First-principles data

formula  symmetry  case  theory  calculated band gap [eV]  experiment
CsRb2Ag3As2  No. 166  -  hybrid DFT (HSE06)  2.0  -
tritin octafluoride (Sn3F8)  No. 14  -  CAM-B3LYP  7.4  -
KV2S2O  No. 123  -  HSE03  0.0  -
C20H16Br2  P-1  -1.6% biaxial strain in the (001) plane  HSE06+D3  4.2  -
rutile-type zirconium oxide  -  -  DFT (PBEsol)  3.6  ZrO2 (phase not stated): band gap = 5.8 eV
Ca3MgZn2N2As2  Pm  on the lattice of Ca3CdZn2N2As2  TASK  1.6  -
Na3ClI2  No. 44  -  GW (G0W0 from PBEsol)  6.0  -
Ba2PdO3  No. 71  using the Sr2PdO3 cell parameters  DFT (r2SCAN)  0.2  -
C4HN5  No. 14  -  DD-r²SCANH  6.9  -
C6H8Br2N2Ni  No. 13  using the C6H8Cl2N2Ni cell parameters  hybrid DFT (HSE06)  3.5  -
α-NiMoO4  C2/m  +1.6% biaxial strain in the (001) plane  PBEsol+DMFT  3.2  unstrained NiMoO4 (C2/m): band gap = 2.2 eV
Rb6H4ClF  No. 12  -  evGW0@r²SCAN  6.1  -
Ca2Si3O8  C2/m  +1% biaxial strain in the (001) plane, other dimensions held  PBEsol+D3(BJ)  4.3  -
orthorhombic CaZrO3  Pnma  -  hybrid DFT (HSE06)  5.7  -
Sc2CuInO5  No. 156  P = 3 GPa  hybrid DFT (HSE06)  0.2  -
Pb2Si2CGe3  No. 35  -  DFT (r2SCAN)  0.0  -
MgLa2TaO6  R-3  -3% biaxial strain in the (11-20) plane, other dimensions held  DFT (PBEsol)  0.0  -
Y2AlSi  No. 38  -  HSE12  0.0  -
rock salt thallous chloride  No. 225  biaxial ε∥ = +2%, (110) plane  hybrid DFT (HSE06)  3.3  unstrained TlCl (CsCl structure, Pm-3m): band gap = 3.25 eV (4.2 K, indirect, X6+ to R6-)
Sn2BiPSe5  No. 36  -  DFT (PBEsol)  0.0  -
HfTi2Se6  No. 162  P-31m ordering, 67% unlike pairs  r²SCAN+D3(BJ)  0.0  -
Nb2WMo4  No. 42  uniaxially strained by +2.4% along [010]  DFT (PBEsol)  0.0  -
LiIrGe2O6  No. 146  -  HISS  3.2  -
CaCu2O3  Pmmn  -  PBEsol+DMFT  2.0  -
PbZn6Te7  No. 160  -  DFT (r2SCAN)  0.7  -
ZnVO3  C2/c  no spin  SOGGA  0.0  -
V2CoNi2Si4  No. 156  -  MGGAC  0.0  -
RbHf2Cl6  No. 162  -  hybrid DFT (HSE06)  0.0  -
SnPbHg6Se6Te2  No. 6  -  hybrid DFT (HSE06)  0.0  -
HfFe2In  P4/mmm  -  PBEsol+DMFT  0.0  -
EuPtAl2  No. 166  -  hybrid DFT (HSE06)  0.0  -
WRhNi2  No. 139  biaxial ε∥ = -1.5%, (100) plane  DFT (PBEsol)  0.0  -